rev-vdW-DF2 run on Yb₂(C₅H₅)₄(NH₂)₂(s), molecular crystal, space group I222 (remark: this method missed its lab check on differences between like compounds; melting and decomposition are ignored; this method overstates metal-organics' vapor pressures, on average over tenfold; this functional's sublimation energies depend on the pseudopotentials) finished: log10(p_vap/Pa) at 25 °C = -9.0, log10(p_vap/Pa) at 200 °C = 0.3, log10(p_vap/Pa) at 250 °C = 1.8, log10(p_vap/Pa) at 300 °C = 3.1, sublimation point at 1 Torr = 534 K
r2SCAN+rVV10//rev-vdW-DF2 run on solid Mn2(C4H14NSi2)4 (C4H14NSi2 has SMILES C[SiH](C)[N-][SiH](C)C), molecular solid crystallizing in P-1, primitive cell containing 1 formula unit (remark: the same calculation in rev-vdW-DF2 missed its lab check on differences between like compounds; melting and decomposition are ignored; the crystal's bond lengths may be wrong, to judge by measurements; a very soft mode may overstate the entropy and pressure) finished: log10(p_vap/Pa) at 25 °C = -8.6, log10(p_vap/Pa) at 150 °C = -0.1, log10(p_vap/Pa) at 200 °C = 2.1, log10(p_vap/Pa) at 250 °C = 3.8, sublimation point at 1 Torr = 474 K
rev-vdW-DF2 run on solid Fe(C11H16N)2, molecular crystal, space group P21212, 2 formula units per primitive cell (remark: this method missed its lab check on differences between like compounds; melting and decomposition are ignored; this method overstates metal-organics' vapor pressures, on average over tenfold; this functional's sublimation energies depend on the pseudopotentials) finished: log10(p_vap/Pa) at 25 °C = -6.2, log10(p_vap/Pa) at 150 °C = 0.6, log10(p_vap/Pa) at 200 °C = 2.3, log10(p_vap/Pa) at 250 °C = 3.7, sublimation point at 1 Torr = 467 K
rev-vdW-DF2 run on solid Mn(C2H12B2N)2 (C2H12B2N has SMILES [BH3-][N+]([BH3-])(C)C), molecular crystal, space group I-42d, Z = 4 in the primitive cell (remark: this method missed its lab check on differences between like compounds; melting and decomposition are ignored; this method overstates metal-organics' vapor pressures, on average over tenfold; this functional's sublimation energies depend on the pseudopotentials) finished: log10(p_vap/Pa) at 25 °C = -1.4, log10(p_vap/Pa) at 50 °C = -0.1, log10(p_vap/Pa) at 100 °C = 1.9, log10(p_vap/Pa) at 150 °C = 3.5, sublimation point at 1 Torr = 379 K
rev-vdW-DF2 run on solid Sr(C5Me5)2(thf)2, molecular crystal, space group C2/c, 4 formula units per primitive cell (remark: this method missed its lab check on differences between like compounds; melting and decomposition are ignored; this method overstates metal-organics' vapor pressures, on average over tenfold; this functional's sublimation energies depend on the pseudopotentials) finished: log10(p_vap/Pa) at 25 °C = -11.8, log10(p_vap/Pa) at 225 °C = 0.4, log10(p_vap/Pa) at 275 °C = 2.1, log10(p_vap/Pa) at 325 °C = 3.4, sublimation point at 1 Torr = 550 K
r2SCAN+rVV10//rev-vdW-DF2 run on solid Re(C5H4NO)(CO)4 (C5H4NO has SMILES [O-]C=C1C=CC=N1), molecular crystal, space group P21/c, Z = 4 in the primitive cell (remark: the same calculation in rev-vdW-DF2 missed its lab check on differences between like compounds; melting and decomposition are ignored; a free molecule wasn't fully relaxed) finished: log10(p_vap/Pa) at 0 °C = -2.0, log10(p_vap/Pa) at 25 °C = -0.5, log10(p_vap/Pa) at 50 °C = 0.8, log10(p_vap/Pa) at 100 °C = 2.9, sublimation point at 1 Torr = 353 K
rev-vdW-DF2 run on solid Cr(C5H7O3)3 (C5H7O3 has SMILES COC(=O)C=C(C)[O-]), hypothetical P-1 molecular crystal with 2 formula units in the primitive cell, packing taken from the Al analog (remark: this method missed its lab check on differences between like compounds; melting and decomposition are ignored; this method overstates metal-organics' vapor pressures, on average over tenfold; a very soft mode may overstate the entropy and pressure; this functional's sublimation energies depend on the pseudopotentials) finished: log10(p_vap/Pa) at 25 °C = -3.8, log10(p_vap/Pa) at 75 °C = -0.3, log10(p_vap/Pa) at 125 °C = 2.3, log10(p_vap/Pa) at 175 °C = 4.3, sublimation point at 1 Torr = 395 K
rev-vdW-DF2 run on solid Ta2(OiPr)8(OMe)2, molecular solid crystallizing in P-1, primitive cell containing 1 formula unit (remark: this method missed its lab check on differences between like compounds; melting and decomposition are ignored; this method overstates metal-organics' vapor pressures, on average over tenfold; a very soft mode may overstate the entropy and pressure; this functional's sublimation energies depend on the pseudopotentials) finished: log10(p_vap/Pa) at 100 °C = -0.2